With LDA+SOC, we obtain for the Al1 As1 Ga1 N1(11$\bar{2}$0) surface (P3m1, #156) (7.1 Å film) an electron affinity of 4.70 eV.
Calculations on a neutral vacant selenium site in wurtzite ZnSe (36-atom cell, Se-rich) with PBE (remark: doubtful: it includes the strain energy of another functional's geometry) yield a formation energy of 2.97 eV.
Calculations on GaSc2AlO6 (R3) with PBEsol (remark: doubtful: it includes the strain energy of another functional's geometry) yield a formation energy of -3.01 eV per atom.
Calculations on a nanosheet of γ-InSe (3 layers) with PBE+D3(BJ) yield a mean distance to the nearest neighbour of 2.661 Å, a height between the outermost atoms of 21.98 Å and a mean spacing of the layers of 8.304 Å.
With PBE+D3(BJ), we obtain for Pt1 Se1 Te1 (P3m1, #156) a formation energy of -0.37 eV per atom.
Calculations on gallium at the silicon position (site 8 of 9) in Ge1 Si9 (Cm, #8) (1 in 27) with r²SCAN yield a lattice constant a of 12.85 Å, a lattice constant b of 3.861 Å, a lattice constant c of 9.472 Å, a mean distance from the doped site to its 4 nearest neighbours of 2.392 Å and a change in volume per atom of 0.438 %.
With r²SCAN, we obtain for Ni2SiGe (Pmc21) a density of states within about 0.2 eV of the Fermi level of 0.257 states/eV per atom.
Calculations on Mo1 S5 Se3 W3 (Cm, #8) with r2SCAN+rVV10 yield a calculated widest gap near the Fermi level of 0.880 eV and a calculated gap between filled and empty levels of 0.880 eV.